First-principles data

Calculations on the (100) surface of ScMgPt2Ga4 in Amm2 (ending in Ga over ScPt) with DFT-r2SCAN yield a work function of 4.33 eV.